DFT results

formula; symmetry; system; method; remark; result
Al2CoRh; P4/mmm; neutral V_Al center, 32-atom host supercell, chemical potentials taken from the elemental phases; MACE-MPA-0 (machine-learned potential); -; formation energy 3.02 eV
ZnZr2Cu3; P-3m1; -; DFT-PBE; -; electronic density of states near the Fermi level (within about 0.4 eV) 0.644 states/eV per atom
Ga2AlBi3; I-4m2; (100) surface, 6.7 Å film; DFT-PBEsol; -; WF 4.43 eV
ordered GeS0.5Se0.5; Pmc21; 2D form, 1L; DFT-PBEsol; -; hole effective mass mh* harmonically averaged over directions 0.290 m₀
SnNi2Sc2Te(11-20) surface; R3m; film 8.6 angstroms in thickness; DFT (LDA); -; CBM depth below vacuum 3.98 eV
InMo6As; Pm-3; Hg_In center, 1 out of 4; DFT-PBE; doubtful: it includes the strain energy of another functional's geometry; substitution energy 0.75 eV
hexagonal NiSe; P63/mmc; (10-10) surface, 6.3 Å film; DFT-r2SCAN; -; "mean nearest-neighbour distance 2.430 Å; vertical distance between the film's topmost and bottommost nuclei 5.117 Å; min. internuclear distance 2.415 Å"
IrO2; P42/mnm; N_O center, 1 out of 16; r2SCAN+D3(BJ)-ATM; -; substitution energy 1.89 eV